Simulation summary

Σ79 (11 1 6)[11-2] symmetric tilt grain boundary in bcc Mo by r²SCAN (remark: this method missed its lab check) => EGB 2.315 J/m², ΔV/A 0.30 angstrom
the asymmetric 61.9° grain boundary (1 -5 5)/(-7 -1 1) (Σ17) in fcc Al by PBEsol (remark: not checked against measurements; sensitive to the k-points) => EGB 0.39 J/m²
Σ5 (310)[001] STGB in fcc Ir by PBEsol (remark: the same calculation in r2SCAN missed its lab check) => EGB 1.817 J/m²
(10-13) twin boundary of MoP in its WC-type structure by PBEsol (remark: not checked against measurements) => EGB 1.474 J/m²
the Σ57 (558)[1-10] symmetric tilt grain boundary in bcc W by PBEsol (remark: the same calculation in r2SCAN missed its lab check) => EGB 2.185 J/m²
Σ11 (77-1)/(-5-57)[1-10] asymmetric tilt grain boundary in diamond-cubic C by PBEsol (remark: not checked against measurements; a lower structure may exist) => EGB 3.255 J/m²
asymmetric 25° boundary between (-2 2 0 5)- and (-1 1 0 1)-terminated grains of hcp Ru by PBEsol (remark: not checked against measurements) => EGB 1.58 J/m²
Σ65 (740)[001] symmetric tilt grain boundary in fcc Cu by PBEsol (remark: the same calculation in r2SCAN missed its lab check) => EGB 1.005 J/m²
asymmetric 50.1° grain boundary (2 -3 0)/(-2 8 -7) (Σ39) in fcc Rh by r²SCAN (remark: not checked against measurements) => EGB 1.57 J/m²
the Σ5 (001) twist grain boundary in fluorite NiSi2 by PBEsol (remark: not checked against measurements; a lower structure may exist) => EGB 0.964 J/m²
the Σ3 (55-7)/(-1-13)[1-10] asymmetric tilt grain boundary in rock-salt TiN by r²SCAN (remark: not checked against measurements) => EGB 2.512 J/m², ΔV/A 0.41 angstrom